Simulation summary

formula	symmetry	system	functional	remark	result
Si(100)-(2×1), with one NH2 and one H on each dimer, and every NH2 on the same side of the row	-	recoil ejection of H from the surface, kick along the outward normal to the H atom, which has 1 H-N bond to the surface and is outermost, 1.18 nm² cell at 0 K, one trajectory after a recoil of 5.447 eV	r²SCAN molecular dynamics	-	atomic-sphere magnetic moment of the H at t = 1.76 fs 0.00 Bohr magnetons; atomic-sphere magnetic moment of the H at t = 4.1 fs 0.00 Bohr magnetons; atomic-sphere magnetic moment of the H at t = 8.45 fs 0.33 Bohr magnetons; atomic-sphere magnetic moment of the H at t = 14.72 fs 0.37 Bohr magnetons; atomic-sphere magnetic moment of the H at t = 21.06 fs 0.38 Bohr magnetons
MgCp2 adsorbed on β-Si3N4(0001) with 6.0 F and 6.0 NH per nm²	-	coverage 0.67 per nm², intact	r²SCAN+rVV10	not checked against measurements	adsorbate binding energy Eb (more negative = stronger binding) -0.53 eV
bare Mo(110)	-	Mo(CO)6 adsorbed on a full inhibitor layer of 2,2,6,6-tetramethyl-3,5-heptanedione (enol) (bound by Hthd → C11H19O2* + ½ H2; 1.3 per nm²), less one molecule per cell,, 1.54 nm² cell	optB88-vdW//r²SCAN+rVV10	not checked against measurements; the adsorbed molecule has taken so much charge that it has all but reacted	ΔE_ads for the molecularly adsorbed state (negative = stable) -4.50 eV
bare (110)-oriented surface of rutile-structured TiO₂	-	Cl atom (in ClMoO2; bonded to Mo, and to Ti of the surface) of the adsorbed product of the step MoO2Cl2 → MoO2Cl* + Cl*, coverage 0.87 per nm²	r²SCAN ΔSCF on r²SCAN+rVV10 geometries	its lab check passed, but had no case like this; the product may have lower forms	Cl 2p3/2 binding energy (referenced to the vacuum level of the adsorbate-free surface, calibrated to one measured line) 204.43 eV
the aqueous reaction HF + SiH4 → SiH3F + H2	-	undissociated molecules at 1 mol/L in pure water, no explicit solvent	ωB97M-V/SMD//B3LYP-D4	checked against only a few measurements; the continuum hydrates HF too weakly	change in Gibbs energy on reaction at 25 °C -87.5 kJ/mol; electronic reaction energy ΔE -84.5 kJ/mol
gas-phase dissociation ZrCpCl3 → ZrCl3 + Cp	-	-	PBE0-D3(BJ)//ωB97X-D3(BJ)	not checked against measurements	bond cleavage energy at 0 K 4.17 eV
orthorhombic BaCd₂	Imma	r2SCAN structure, axes a < b < c	HSE06 + Boltzmann transport with a constant mean free path	not checked against measurements	transverse orbital magnetoresistance ratio averaged over three axes for field times mean free path of 100 T nm 4.7 %; transverse orbital magnetoresistance ratio averaged over three axes for field times mean free path of 1000 T nm 89 %; orbital Δρ/ρ (B ∥ I, three-axis average, Bℓ = 100 T nm) 2.3 %; orbital Δρ/ρ (B ∥ I, three-axis average, Bℓ = 1000 T nm) 28 %
BaCdGe	P63/mmc	r2SCAN structure	HSE06 + Boltzmann transport with a constant mean free path	not checked against measurements; its Fermi surface is small, so slight doping could change this greatly	transverse orbital magnetoresistance ratio averaged over three axes for field times mean free path of 100 T nm 4.5 %; transverse orbital magnetoresistance ratio averaged over three axes for field times mean free path of 1000 T nm 250 %; orbital Δρ/ρ (B ∥ I, three-axis average, Bℓ = 100 T nm) 0.17 %; orbital Δρ/ρ (B ∥ I, three-axis average, Bℓ = 1000 T nm) 2.3 %
α-quartz SiO2	P3221	As on Si's site next to interstitial F, charge +1, spin 1/2, about C1 symmetry, nucleus: Si with 4 O at 1.59 to 1.65 Å, 2.88 Å from the atom with the most spin	r²SCAN on HSE06 geometries	-	atomic spin population (Voronoi partitioning) 0.000 electrons
cubic boron arsenide	F-43m	full screw dislocation, Burgers vector 1/2⟨110⟩, line along ⟨110⟩, core structure: glide set, reconstructed with a double period, dipole array with cores 17 Å apart	dielectric-dependent r²SCAN hybrid on r²SCAN geometries	the same calculation in r2SCAN missed its lab check; the lowest core is split in two, so its energy depends on the cell	dislocation core energy difference from the r2SCAN lowest-energy core reconstruction 0.087 eV/Å
gaseous H2CS	-	name: thioformaldehyde	r²SCAN-D4//ωB97X-D3(BJ)	this method's mean absolute error is over its lab check's limit	vertical IE 9.17 eV
pristine InP(110) surface	-	etch step *InF + F2(g) → *InF-F + F (on 1 P) (F2 splitting its F-F bond; once the site has reacted with 1 F2), 1.47 nm² cell	ωB97M-V//r²SCAN+rVV10	not checked against measurements; a barrierless path may exist; a higher saddle may lie on the way; a lower path may exist; the saddle covers only a later part of the step	Ea from the initial state of the path 0.13 eV; transition-state energy vs. reactants at infinite separation -5.85 eV
gaseous MoO2Cl2(NHMe2)	-	name: dichloro(dimethylamine)dioxomolybdenum	ωB97X-D3(BJ)	-	zero-point vibrational energy 2.910 eV
amorphous In-Ga-Zn-O (In:Ga:Zn = 2:1:2)	-	In atom (neighbours O at 2.04, 2.21, 2.23, 2.30 and 2.35 Å; H at 1.93 Å; nearest metal Ga at 3.00 Å; 1.93 Å from the defect) at an O vacancy holding one H (charge 0; as H on metal; the missing O was bonded to 3 In and 1 Ga; nearest metals Ga at 1.8 Å, In at 2.4 Å, In at 2.5 Å, In at 2.6 Å and Ga at 3.4 Å)	r2SCAN meta-GGA	a learned potential made the glass; it may ionize in a larger cell; this form is never the stable one in HSE06	Ns↑ − Ns↓ in the atom's PAW sphere 0.003 electrons; p-electron spin moment of the atom within its PAW sphere 0.005 electrons; d-orbital spin population in the atom's PAW sphere 0.002 electrons
polar orthorhombic (Pca21) ZrO2 with Y on 6.25% of the cation sites, Ce on 3.12% of the cation sites and compensating vacancies on 1.56% of the O sites	-	stress-free, one quasi-random Zr29Y2CeO63 cell, uniform polarization reversal with the polar and spacer layers swapping roles	r²SCAN+rVV10	not checked against measurements	switching barrier Eb 32.4 meV per formula unit; energy offset of the reversed-polarization state from the starting state, without dopant migration 20.0 meV per formula unit; Ps = ΔP/2 along the c axis 45.0 μC cm⁻²
bare C54-phase TiSi₂(001)	-	As atom (in AsH2; bonded to 2 H, and to Si and Ti of the surface) of reacted AsH3 (split into AsH2 (on Si and Ti) and H (on Si and Ti)), coverage 0.64 per nm²	r²SCAN ΔSCF on r²SCAN+rVV10 geometries	not checked against measurements; the thin slab distorts; the surface is metastable, as it has a lower form; other products may be lower	As 3d5/2 BE shift from As with 3 bonded H neighbors in AsH₃ vapor (WF of the adsorbate-free surface added) -3.36 eV; arsenic 3d5/2 chemical shift (initial-state part, relative to arsenic bonded to 3 H in AsH₃ vapour, after adding the work function of the surface without adsorbates) 0.25 eV; relaxation contribution to the As 3d5/2 chemical shift relative to As bonded to 3 H in the free AsH₃ molecule, after addition of the adsorbate-free substrate's work function -3.61 eV
CH₃ adsorbed on Ni(111)	-	0.85 nm² cell	rev-vdW-DF2	not checked against measurements	average adsorption energy per adsorbate at a coverage of 9.4 nm⁻² (negative if bound) -1.82 eV; average adsorption energy per adsorbate at a coverage of 10.6 nm⁻² (negative if bound) -1.63 eV
second intermediate in the aqueous cleavage of the Si-O bond of Si(OSiH3)2(NH2)-OSiH3 (a cluster model of silicon oxynitride) by HF	-	3 further explicit waters, etchant at 1 mol/L, associative path; at this point: adduct	ωB97M-V/SMD//B3LYP-D4	-	Wiberg index of the scissile Si–O bond to the leaving group 0.56; charge of the central Si in Knizia's intrinsic atomic orbital scheme 1.84 e; intrinsic atomic orbital (IAO) charge of the departing oxygen -0.99 e; Si–F Wiberg index for the newly created bond 0.51
initially bare RuAl(110), after adsorbing 8.0 Cl per nm²	-	removal of one surface atom as RuCl4(g), 1.00 nm² cell	rev-vdW-DF2//r²SCAN+rVV10	not checked against measurements; an upper bound; r2SCAN+rVV10's magnetism here may be an artefact	removal energy of the most easily removed site found, with surface species providing any ligands 7.47 eV
Al(111) with 0.9×10¹⁴ Cl/cm² on its terrace	-	etch step *AlCl + *Cl → AlCl2(g) (the Al is an adatom, and takes Cl from the terrace), 1.10 nm² cell	transition-state theory on RPBE//r²SCAN+rVV10	not checked against measurements; the products lie above the transition state; the saddle may be that of another motion	base-10 logarithm of the rate constant over the barrier, in s⁻¹, at 25 °C 11.3; base-10 logarithm of the rate constant over the barrier, in s⁻¹, at 250 °C 11.8; base-10 logarithm of the rate constant over the barrier, in s⁻¹, at 600 °C 12.0
low-density a-InGaZnO₄ (ρ = 4.75 g/cm³)	-	O atom (bonded to 2 In and 2 Zn; 2.76 Å from the defect) at an O vacancy holding two H (charge 0; as two H on metals; the missing O was bonded to 1 In and 3 Zn; nearest metals Zn at 1.9 Å, In at 2.0 Å, Zn at 2.1 Å, Zn at 2.9 Å and Zn at 3.1 Å)	r2SCAN meta-GGA	not checked against measurements; a learned potential made the glass; with the core hole its sign may differ	initial-state contribution to the O 1s binding energy shift from the average over O atoms in the defect-free film 0.14 eV; O 1s binding energy shift without final-state effects, relative to the same atom in the absence of the defect 0.03 eV
CH₂CHC* + O* -> CH₂CC* + OH* on Ir (211)	-	-	rev-vdW-DF2	this method missed its lab check	activation energy relative to the separately adsorbed reactants 1.74 eV
amorphous In-Ga-Zn oxide (In:Ga:Zn = 3:1:1)	-	In atom (neighbours O at 2.10, 2.11, 2.19, 2.21, 2.22 and 2.33 Å; nearest metal In at 3.00 Å; 3.0 Å from the defect) at interstitial H (charge 0; as H on metal; nearest metals Zn at 1.7 Å, Zn at 2.0 Å, In at 2.9 Å, In at 3.0 Å and In at 3.2 Å)	LAK on r²SCAN geometries	a learned potential made the glass; the structure isn't a minimum in HSE06; this form is never the stable one in HSE06	Ns↑ − Ns↓ in the atom's PAW sphere -0.002 electrons; p-electron spin moment of the atom within its PAW sphere -0.003 electrons; d-orbital spin population in the atom's PAW sphere 0.000 electrons
single Pt atom on freestanding monolayer 1H-TaS₂ with a V_Ta defect	-	where it lands, in a periodic sheet of 47 atoms	rev-vdW-DF2	-	WF, atom side 6.02 eV
(111)-stacked superlattice of perovskite-structured SrTiO₃ and BaZrO₃	-	3 and 1 cation planes in turn, stress-free, space group P1, pseudocubic axes a ≤ b ≤ c	DFT-LDA	the same calculation in PBEsol on the r2SCAN+rVV10 structure missed its lab check	high-frequency dielectric constant along a 5.88; high-frequency dielectric constant along b 5.90; cc component of the high-frequency dielectric tensor ε∞ 5.93
a 5-layer stack of WSe2 in AbA BcB CbC BcB CbC stacking	-	sites lettered from the bottom, anions in capitals	rev-vdW-DF2	not checked against measurements	Ev vs. top-surface vacuum level -5.095 eV; CBM energy referenced to the top-surface vacuum level -4.061 eV
zinc-doped wurtzite BeO (16.7% of cation sites)	-	stress-free, one quasi-random Be40Zn8O48 cell, single domain	HSE06 hybrid DFT	not checked against measurements	elastic modulus C11 383 GPa; elastic modulus C12 131 GPa; elastic modulus C13 107 GPa; elastic modulus C33 409 GPa; elastic modulus C44 115 GPa
perovskite BaTiO3	-	(001) film at -2% biaxial strain, space group P4mm, pseudocubic axes a ≤ b	DFT (PBEsol)	not checked against measurements	a-axis length 3.910 angstrom; cell parameter along the b axis 3.910 angstrom; cell length c 4.114 angstrom; Vf.u. 62.91 Å³; average bond angle at anions shared by neighboring octahedra 173.3 degrees
gaseous BMe2(NH2)	-	name: aminodimethylborane	binary-encounter-Bethe (BEB) theory on Hartree-Fock orbitals with an ωB97M-V threshold	not checked against measurements	total electron-impact ionization cross section at 12 eV 0.169 Å²; total electron-impact ionization cross section at 15 eV 0.969 Å²; total electron-impact ionization cross section at 20 eV 3.26 Å²; total electron-impact ionization cross section at 30 eV 6.69 Å²; total electron-impact ionization cross section at 50 eV 9.59 Å²; total electron-impact ionization cross section at 70 eV 10.2 Å²
ThMn12-type titanium beryllide	-	r2SCAN structure	r2SCAN meta-GGA	-	a-axis ρ₀λ figure of merit in the constant-mean-free-path approximation 16.7 ×10⁻¹⁶ Ω m²; resistivity–mean free path product for transport along c, constant-λ approximation 7.91 ×10⁻¹⁶ Ω m²; ρ0λ from the directionally averaged conductivity in the constant-mean-free-path approximation 12.2 ×10⁻¹⁶ Ω m²
reaction Ti(NH3)CpCl3* → Ti(NH3)CpCl2* + Cl* on N/Ti-terminated TiN(100)	-	-	RPBE//rev-vdW-DF2	this method puts whole depositions too far uphill	energy of reaction with all species adsorbed separately 0.48 eV
orthorhombic Zr₃AlN	Cmcm	r2SCAN structure, axes a < c < b	HSE06 + Boltzmann transport with a constant relaxation time	the same calculation in r2SCAN missed its lab check on Hall coefficients for a constant mean free path; so anisotropic that a polycrystal's value can lie far from the mean	low-field Hall coefficient R0 for H ∥ a at T = 295 K 14.8 ×10⁻¹⁰ m³/C; low-field ordinary Hall constant at 295 K for a field applied along the b direction (positive if hole-like) 0.810 ×10⁻¹⁰ m³/C; normal Hall coefficient at 295 K in a weak magnetic field parallel to c (negative for n-type conduction) -3.35 ×10⁻¹⁰ m³/C; directionally averaged low-field Hall coefficient R0 at T = 295 K 4.09 ×10⁻¹⁰ m³/C